Q: What does harmonic transition-state theory on rev-vdW-DF2 give for CO2(ads) → CO(ads) + O(ads) on Si-terminated PtSi(011) (axes b < a < c) (remark: this method missed its lab check on barriers; the surface itself rearranges)?
A: The log10 of the reverse rate coefficient in s⁻¹ per surface site at 300 °C, for unit coverages of the reacting species is 11.7.

Q: What does harmonic transition-state theory on r2SCAN+rVV10//rev-vdW-DF2 give for the reaction BH2OC(CF3)(CHC(CF3)(O))* → hfac* + BH2* on Ir(211) (hfac: hexafluoroacetylacetonate) (remark: the same calculation in rev-vdW-DF2 missed its lab check on barriers; a lower path, on which other bonds change too, may exist; the barrier may be far too high, as the path may not begin at the reactant's lowest pose; further bonds break past the saddle)?
A: The log10 of the reverse rate coefficient in s⁻¹ per surface site at 300 °C, for unit coverages of the reacting species is 2.2 and the log10 of the fraction of gas-phase collisions with the surface that lead to reaction at 300 °C is 0.0.

Q: What does harmonic transition-state theory on r2SCAN+rVV10//rev-vdW-DF2 give for the reaction Ru(EtCp)(dmpd)* + H* → Ru(EtCp)* + Hdmpd* on Ru(0001) (Hdmpd: 2,4-dimethyl-1,3-pentadiene, dmpd: 2,4-dimethylpentadienyl) (remark: the same calculation in rev-vdW-DF2 missed its lab check on barriers; the path may rise further; only an estimate, as no saddle converged)?
A: The log10 of the reverse rate coefficient in s⁻¹ per surface site at 300 °C, for unit coverages of the reacting species is -17.8.

Q: What does harmonic transition-state theory on RPBE//rev-vdW-DF2 give for the conversion of adsorbed AlH(CH3)2Br and adsorbed TiBr3 into adsorbed Al(CH3)2Br and adsorbed TiHBr3 on Al-terminated Al3Ti(110) (remark: an adsorbate has partly split; the path may rise further; only an estimate, as no saddle converged; further bonds break past the saddle)?
A: The log10 of the reverse rate coefficient in s⁻¹ per surface site at 300 °C, for unit coverages of the reacting species is 4.8.

Q: What does harmonic transition-state theory on optB88-vdW//rev-vdW-DF2 give for the surface reaction Al(CH3)3(ads) + RhCl3(ads) → Al(CH3)3Cl(ads) + RhCl2(ads) on Rh(111) (remark: the same calculation in rev-vdW-DF2 missed its lab check on barriers; a pose with a barely broken bond is lower; close to its periodic image, so may depend on the cell's size; only an estimate, as no saddle converged; further bonds break past the saddle)?
A: The log10 of the reverse rate coefficient in s⁻¹ per surface site at 300 °C, for unit coverages of the reacting species is 13.1.

Task: estimate the harmonic transition-state theory on RPBE//rev-vdW-DF2 result for the reaction Ni(acac)* → Ni* + acac* on Al/Ni-terminated NiAl(110) precovered with 6.4 O per nm² (0.94 nm² cell, acac: acetylacetonate) (remark: the saddle has no imaginary mode on a rigid slab; the search may have missed a lower arrangement of the layer).
Answer: log10 of the reverse rate coefficient in s⁻¹ per surface site at 300 °C, for unit coverages of the reacting species 8.2

Q: What does harmonic transition-state theory on RPBE//rev-vdW-DF2 give for the fragmentation of surface-bound Co(CO)3(NO) into Co(CO)3 and NO adsorbates on Si-terminated CoSi2(111) after preadsorption of 2.7 × 10¹⁴ O atoms/cm² (surface cell area 1.12 nm²) (remark: the surface itself rearranges; DFT didn't follow the whole path)?
A: The log10 of the reverse rate coefficient in s⁻¹ per surface site at 300 °C, for unit coverages of the reacting species is -5.8 and the log10 of the unblocked reaction probability per gas-surface encounter at 300 °C (no blocking by the layer) is -16.4.

Q: What does harmonic transition-state theory on r2SCAN+rVV10//rev-vdW-DF2 give for the elementary step HCl* → Cl* + H* on N/Mo(110) (N precoverage 8.0 nm⁻²) (surface cell area 1.12 nm²) (remark: the same calculation in rev-vdW-DF2 missed its lab check on clean surfaces' barriers)?
A: The log10 of the reverse rate coefficient in s⁻¹ per surface site at 300 °C, for unit coverages of the reacting species is -2.0.